r2SCAN predicts that α-SnS (Pnma) (+3% biaxial strain in the (001) plane, other dimensions held) has a strain energy per atom of 8.454 meV atom⁻¹ and an avg. in-plane stress (+ = tension) of 1.597 GPa.
LAK predicts that ordered Sc$_{0.5}$In$_{0.5}$N (P3m1, #156) has a formation energy of -1.02 eV atom⁻¹.
PBEsol gives wurtzite ZnSe (P63mc) (+0.5% uniaxial strain along [11-20]) (remark: doubtful) a total (electronic + ionic) dielectric constant of 10.0. In the lab, unstrained ZnSe (zincblende, F-43m) shows a static permittivity of 9.2.
HSE03+SOC gives BaZnGa (Imm2, #44) (using the SrZnGa cell parameters) a N(E) within ~0.2 eV of E$_{F}$ of 0.445 states/eV per atom.
GFN1-xTB (tight binding) gives TaPt$_{8}$ (I4/mmm, #139) (remark: without LO-TO splitting) an ω$_{max}$(Γ) of 155 cm⁻¹.
rSCAN predicts that BaNiGe (P4/nmm) has a N(E) within ~0.2 eV of E$_{F}$ of 0.700 states/eV per atom.
HSE12s gives ordered In$_{0.75}$Al$_{0.25}$As$_{0.25}$Sb$_{0.75}$ (Amm2, #38) an average electron effective mass of 0.04 m0.
PET-OMat-S (machine-learned potential) predicts that AlGeP (P3m1) has a Voigt–Reuss–Hill shear modulus of 46.25 GPa, a Hill Young's modulus E$_{H}$ of 114.4 GPa, an elastic stiffness constant C$_{11}$ of 141.2 GPa, an elastic stiffness constant C$_{12}$ of 43.04 GPa, an elastic stiffness constant C$_{13}$ of 32.45 GPa and an elastic stiffness constant C$_{33}$ of 152.0 GPa.